Simulation summary

* ZrTlAl2 in P4/mmm: PBEsol (remark: doubtful) average electron speed at the Fermi level 5.827 10⁵ m/s
* L12 TiNi3 in Pm-3m: TPSS average electron speed at the Fermi level 1.893 10⁵ m/s
* L12 PtCu3, ε_biax = -2% in the (110) plane: TM (remark: doubtful) average electron speed at the Fermi level 5.295 10⁵ m/s
* CdSc2Zr in P4/mmm: r2SCAN (remark: doubtful) average electron speed at the Fermi level 2.471 10⁵ m/s